First-principles data

CaPd2GeSi in I4mm by DFT (r2SCAN) => ΔH_f -0.78 eV/atom
InBNAs in R3m by DFT (r2SCAN) => ΔH_f -0.19 eV/atom
RbIrS₂ in R3m by DD-r²SCANH => theoretical band gap E_g 2.26 eV
TiZr₂S₃Se₃ in P3m1 by HSE06+D3(BJ) => min. optical phonon freq. at Γ (imag. as negative) 31.91 cm-1
ZrNb₂W in P4/mmm by DFT-PBEsol => elastic stiffness constant C13 122.7 GPa, elastic stiffness constant C33 212.1 GPa, elastic stiffness constant C44 27.00 GPa, Drude plasma energy ħω_p averaged over directions 6.416 eV, unscreened plasma energy in the basal plane 6.869 eV, bare c-axis plasma frequency ω_p,c 5.395 eV
Hf₃Sb in Pm3̄m by BEEF-vdW => mean density of states in a window of roughly ±0.2 eV centred on E_F 1.076 states/eV per atom, ⟨v_F⟩ 3.273 10⁵ m/s, Drude plasma energy ħω_p averaged over directions 4.347 eV, direction-averaged ρλ 10.82 10⁻¹⁶ Ω m²
Al₅N₂P₃ in R3m, uniaxial strain ∥ [112̄0]: -0.8% by DFT (r2SCAN) => volume per atom 16.1 A^3/atom
Pd₅Al₃ in Cmmm by DFT-PBEsol => mean density of states in a window of roughly ±0.2 eV centred on E_F 0.344 states/eV per atom, modulus of rigidity (Hill average) 70.99 GPa, E_VRH 188.3 GPa, Poisson's ratio (Hill) 0.326, longitudinal sound velocity v_l (polycrystalline) 5.530 km/s, S-wave velocity of the polycrystalline material 2.808 km/s